Crystal & Space group & Method & Modulus of rigidity [GPa] & Elastic modulus [GPa] \\
\hline
FeOsO4 & P2/c & r2SCAN+U & 99 & 257 \\
tetragonal MnNiGa & I4mm, #107 & r²SCAN & 35 & 97 \\
monoclinic Lu$_2$MgSnO$_6$ & P2$_1$/c, #14 & r²SCAN & 81 & 208 \\
tetragonal CaFe$_3$O$_4$ & I-42m, #121 & r²SCAN & 35 & 97 \\
triclinic Fe$_3$MoO$_6$ & P-1, #2 & r2SCAN+U & 83 & 220 \\
tetragonal cuprous ferrite & I-4m2, #119 & r2SCAN+U & 16 & 45 \\
TiReO4 & I41md & r2SCAN+U & 94 & 250 \\
Fe3InO6 & Pc & r²SCAN & 76 & 203 \\